First-principles data

K10PbHf3Mo12O48 (R-3)
functional: r²SCAN shifted to the HSE06 gap
refractive index at 589 nm (E ⊥ c): 1.93
refractive index at 589 nm for light polarized along c: 1.97